Calculated properties

(0001)-oriented RbLuS2 surface (R-3m), top layer half a plane of Rb, then S; r2SCAN+rVV10 (remark: The ionisation energy lies outside the usual range, so it may be wrong); outer atoms move out from slab middle (Rb) -0.32 Å
Ni3GeS4 (C2), (111) surface, ending in S over 3 S and, on the other side, ending in 2 Ni over Ge; DFT (r2SCAN); mean surface energy 0.48 J/m²; mean tensile surface stress averaged over directions 0.4 N/m
(100)-oriented wurtzite-derived Mg2SbN3 surface (Cmc2_1), top layer Mg, then N, from the bulk band edges; DFT (r2SCAN); electron affinity 3.0 eV
lapieite (CuNiSbS3), Sb_i; r2SCAN with HSE06 band edges (remark: further charges may be stable); unpaired electrons (charge +3) 0.00; unpaired electrons (charge +1) 0.00; unpaired electrons (charge 0) 1